First-principles data

When ZrIr2SSe5 in Cm (1.5 GPa) is calculated with HSE, the computed band gap is 0.00 eV. When Sr2Mg2Pt2Si3Ge in C2 is calculated with HSE, the computed band gap is 0.00 eV. When Ca4MgAg in P4/mmm is calculated with GGA-PBEsol, the volume is 31.5 Å³ per atom. We ran r²SCAN+D4 on Cs4Si2As3P in Cm and found that its computed band gap is 1.47 eV. We ran HSE on SiPdGe in P-62m (remark: doubtful: it includes the strain energy of another functional's geometry) and found that its energy of formation is 0.01 eV per atom. We ran HSEsol on Cs2SrMnI5Br in I4mm and found that its highest zone-centre vibration of the computed cell is 171.1 cm⁻¹ and its largest spin moment on one atom is 4.608 μB. We ran GGA-PBEsol on A15 Cr3Pt (4.5 GPa) and found that its density of states within about 0.2 eV of the Fermi level is 1.443 states/eV per atom. When YZn2Ge in P4/mmm is calculated with AM05, the energy of formation is -0.43 eV per atom. We ran GGA-PBEsol on Sc3RuLiAg in I4/mmm and found that its density of states within about 0.4 eV of the Fermi level is 0.797 states/eV per atom, its shear modulus (Hill average) is 37.71 GPa, its Young's modulus (Hill average) is 97.67 GPa, its highest zone-centre vibration of the computed cell is 370.4 cm⁻¹, its energy of mixing from Sc3RuAg2 and Sc3RuLi2 in the P4/mmm structure is -32.18 meV/atom and its Poisson's ratio (Hill average) is 0.295. When La2Rh2Ag in P2/m ((001) biaxial strain, ε = +2.4%) is calculated with GGA-PBEsol (remark: doubtful: it relaxed to a cell whose proportions differ from the given one's by over 8%), the density of states within about 0.2 eV of the Fermi level is 0.698 states/eV per atom, the energy relative to the unstrained cell is 10.82 meV/atom and the mean in-plane stress, positive in tension is 3.005 GPa. We ran HSE03+SOC on NaBiZr2O6 in R3 and found that its computed band gap is 4.09 eV. We ran MACE-MPA-0 (machine-learned potential) on HfCoP in P-62m and found that its shear modulus (Hill average) is 94.94 GPa, its Young's modulus (Hill average) is 249.4 GPa, its elastic constant C11 is 308.1 GPa, its elastic constant C12 is 151.5 GPa, its elastic constant C13 is 182.7 GPa and its elastic constant C33 is 374.2 GPa.